Simulation summary

Q: What does DFT-r2SCAN give for Zr2Ti5Co2Rh [P4/mbm]?
A: The ε1 at 633 nm is 0.22 and the Im(ε) at 633 nm is 25.

Task: estimate the DFT-r2SCAN result for CsNp2O7 [P2/m].
Answer: volume 18.6 A^3/atom

Task: estimate the r²SCAN+U result for NiSn(BO3)2 [R-3].
Answer: second-order elastic constant C15 -9.0 GPa

Task: estimate the DFT-r2SCAN result for B2 VTc.
Answer: interband imaginary permittivity ε″ at 0.5 eV 42, interband imaginary permittivity ε″ at 0.75 eV 110, interband imaginary permittivity ε″ at 1 eV 73, interband imaginary permittivity ε″ at 1.25 eV 39, interband imaginary permittivity ε″ at 1.5 eV 27 and interband imaginary permittivity ε″ at 2 eV 29